Simulation summary

Formula	Space group	Case	Functional	Remark	Work function [eV]
Ta₂Ti(1 1 0) slab	I4/mmm	d_slab = 13.9 Å	vdW-DF-C09	-	4.29
V₅TaC₆(0 1 0) slab	C2/m	d_slab = 8.9 Å	GGA-PBEsol	-	4.46
Mo₄Nb₅(1 1 0) slab	I4/mmm	d_slab = 13.6 Å	GGA-PBEsol	-	4.56
Pd₄PtRh	-	slab model of the (001) surface, slab thickness of about 13 Å, indexed in the ordered cell, Pd atoms nearest the surface replaced with Ag	HSE	doubtful	4.51
RuPtNi2Al4	P4mm	(110) surface, 10.6 Å film	r²SCAN	-	4.83
Ag2BrCl3	Pm	sheet, 2 layers	DFT-LDA	doubtful	6.95
Sc3PTe	P21/m	(010) surface, 5.8 Å film	TM	-	3.37
Sc6Au5Ga	Cmmm	(010) surface, 14.3 Å film	HSE	-	3.79
Ir₂BaB₂(1 0 1) slab	I4/mmm	d_slab = 11.1 Å	GGA-PBEsol	-	4.42
TaTiB₃(0 0 1) slab	Cmcm	d_slab = 7.7 Å	HSE03	-	4.30
Co₃IrTe₈	C2/m	two-dimensional (2D) nanosheet, 1 monolayer	r2SCAN+rVV10	doubtful	5.15
Mo₅W₇(1 0 0) slab	C2/m	d_slab = 13.3 Å	r²SCAN	-	4.69
Pt5P2	C2/c	(001) surface, 3.7 Å film	GGA-PBEsol	-	5.04
AlZnCuPd(1 1 0) slab	F4̄3m	d_slab = 10.6 Å	GGA-PBEsol	-	4.84
Mo₄W₄Ta(1 0 0) slab	I4/mmm	d_slab = 18.9 Å	GGA-PBEsol	-	4.13
Al₃Cu₂Co(112̄0) slab	P3m1	d_slab = 6.8 Å	r2SCAN+rVV10	-	4.33
Ca3PdCu	P21/m	(010) surface, 8.3 Å film	HSE12s+SOC	-	2.95
FeB-type zirconium monosilicide(1 1 0) slab	-	d_slab = 8.3 Å	r2SCAN+SOC	-	3.93
NiHf₃Ge₂(1 0 0) slab	Pnma	d_slab = 15.9 Å	HSEsol	-	4.30
CuHfSi₂(1 0 0) slab	P4/nmm	d_slab = 7.3 Å	r2SCAN+SOC	-	4.45
C16 CuAl₂(1 0 1) slab	-	d_slab = 9.4 Å	DFT-LDA	-	4.71
Fe₂Ge	-	slab model of the (110) surface, ~11 Å thick, outermost Fe replaced by Co	HISS	-	4.51
Mo5Ir4Ni	P4/mmm	(101) surface, 10.8 Å film	DFT-LDA	-	4.22
LaYCu2	Fm-3m	(110) surface, 7.5 Å film	GGA-PBEsol	-	3.06
YbPb	P4/mmm	(101) surface, 11.0 Å film	HSE	-	3.73
Sc₃BC₃(1 1 0) slab	P4/mmm	d_slab = 7.0 Å	GGA-PBEsol	-	3.79
CaSrSb(1 0 0) slab	I4/mmm	d_slab = 7.2 Å	GGA-PBEsol	-	2.93
AlRh₂Ta(1 1 0) slab	P4/mmm	d_slab = 8.1 Å	HSE03	-	4.60
Pt₄Fe(1 0 0) slab	I4/m	d_slab = 9.2 Å	GGA-PBEsol	-	5.26
SnPdSe₂(112̄0) slab	R3̄m	d_slab = 3.9 Å	SCAN+rVV10	-	4.68
Ba5AuAg4	P4/mmm	(110) surface, 11.3 Å film	HISS	-	2.32
In₄NiCa(1 1 0) slab	Cmcm	d_slab = 8.5 Å	GGA-PBEsol	-	3.70